Simulation summary

| formula | case | theory | remark | (+2/0) charge transition level above the VBM of In₀.₅Ga₀.₅As [eV] |
|---|---|---|---|---|
| V_As–F complex near the Al₂O₃/cation-terminated In₀.₅Ga₀.₅As(001) interface | In₀.₅Ga₀.₅As side, 7.9 Å from interface 1, i.e. the upper (001) face of In₀.₅Ga₀.₅As with cation termination meeting Al₂O₃ | HISS | one site in one model; the same calculation in HSE06 missed its lab check | 0.50 |